| crystal | system | functional | remark | initial-state O 1s core-level shift (CLS) from the mean O binding energy in the defect-free film [eV] | initial-state chemical shift of the O 1s XPS binding energy from the same atom's defect-free value [eV] |
|---|---|---|---|---|---|
| amorphous InGaZnO4 of low density (5.24 g/cm³) | O atom (bonded to 2 In, 1 Ga and 1 Zn; 2.73 Å from the defect) at an O vacancy holding one H (charge -1; as H on metal; the missing O was bonded to 1 In, 2 Ga and 1 Zn; nearest metals Zn at 1.6 Å, In at 2.0 Å, Ga at 2.3 Å, In at 3.2 Å and Ga at 3.4 Å) | r2SCAN meta-GGA | not checked against measurements; a learned potential made the glass; it may ionize in a larger cell; metals trap two of the electrons, and in HSE06 such forms are almost never as stable as charge +1; without the cell's charged background, about 0.2 eV higher per unit of positive charge; with the core hole its sign may differ | 0.12 | 0.15 |